Simulation summary

* LiSbTe2 in P4/mmm: GGA-PBEsol ρ 5.829 g/cc, average distance from each atom to its closest neighbor 2.969 angstrom
* tetragonal PdIr$_2$Si$_3$ in #99: LDA ρ 11.68 g/cc, average distance from each atom to its closest neighbor 2.419 angstrom, unit-cell edge length a 3.279 angstrom, cell length c 15.22 angstrom, ⟨d⟩ from the Ir site to its 10 NNs 2.679 angstrom
* Ba3MgSn4O12 in Pmm2: GGA-PBEsol ρ 6.573 g/cc, average distance from each atom to its closest neighbor 2.143 angstrom, unit-cell edge length a 5.783 angstrom, unit-cell parameter b 8.144 angstrom, cell length c 5.918 angstrom, ⟨d⟩ from the Mg site to its 12 NNs 2.810 angstrom
* trigonal Al$_5$GaP$_6$ in #157: GGA-PBEsol ρ 2.647 g/cc, average distance from each atom to its closest neighbor 2.363 angstrom, unit-cell edge length a 6.681 angstrom, cell length c 6.338 angstrom, ⟨d⟩ from the P site to its 4 NNs 2.367 angstrom
* MgAl2O4 spinel in Fd-3m: GGA-PBEsol ρ 3.544 g/cc, average distance from each atom to its closest neighbor 1.927 angstrom, unit-cell edge length a 8.109 angstrom, ⟨d⟩ from the Al site to its 6 NNs 1.924 angstrom [measured: density 3.55 g/cm³ (spinel, specific gravity of mineral), a = 8.08 Å]
* tetragonal Ba$_2$TiNbO$_6$ in #123: GGA-PBE ρ 6.260 g/cc, average distance from each atom to its closest neighbor 2.194 angstrom, unit-cell edge length a 4.079 angstrom, cell length c 8.155 angstrom, ⟨d⟩ from the Ti site to its 6 NNs 2.043 angstrom
* hexagonal AuI in #186: GGA-PBE ρ 7.734 g/cc, average distance from each atom to its closest neighbor 2.811 angstrom, unit-cell edge length a 4.630 angstrom, cell length c 7.493 angstrom, ⟨d⟩ from the Au site to its 4 NNs 2.827 angstrom [measured: AuI (tetragonal, P42/ncm): density 8.25 g/cm³]
* trigonal In$_2$Sc$_5$AlN$_8$ in #156: GGA-PBE ρ 4.288 g/cc, average distance from each atom to its closest neighbor 2.083 angstrom, unit-cell edge length a 3.523 angstrom, cell length c 21.38 angstrom, ⟨d⟩ from the Sc site to its 4 NNs 2.104 angstrom
* tetragonal NaO in #131: GGA-PBEsol ρ 2.022 g/cc, average distance from each atom to its closest neighbor 2.101 angstrom, unit-cell edge length a 4.047 angstrom, cell length c 3.910 angstrom, ⟨d⟩ from the Na site to its 4 NNs 2.247 angstrom [measured: NaO (hexagonal, P-62m): density 2.55 g/cm³]
* cubic TiAgCu$_2$ in #225: GGA-PBE ρ 8.121 g/cc, average distance from each atom to its closest neighbor 2.658 angstrom, unit-cell edge length a 6.139 angstrom, ⟨d⟩ from the Cu site to its 8 NNs 2.658 angstrom
* rhombohedral Sc$_2$FeAl$_3$ in #166: GGA-PBE ρ 3.688 g/cc, average distance from each atom to its closest neighbor 2.732 angstrom, unit-cell edge length a 5.307 angstrom, cell length c 12.56 angstrom, ⟨d⟩ from the Sc site to its 16 NNs 3.111 angstrom
* monoclinic YGa$_2$AlN$_4$ in #8: GGA-PBE ρ 4.948 g/cc, average distance from each atom to its closest neighbor 1.971 angstrom, unit-cell edge length a 12.13 angstrom, unit-cell parameter b 3.345 angstrom, cell length c 5.784 angstrom, conventional-cell β 117.1 degrees